At the DFT (PBEsol) level, Au8MnTi3 [Immm] (remark: doubtful: it relaxed to a cell whose proportions differ from the given one's by over 8%) shows an energy of mixing from MnAu2 and TiAu2 in the I4/mmm structure of -2.731 meV/atom, a Poisson's ratio (Hill average) of 0.366, a longitudinal speed of sound in a polycrystal of 3.969 km/s, a transverse speed of sound in a polycrystal of 1.825 km/s and an elastic Debye temperature of 240.9 K.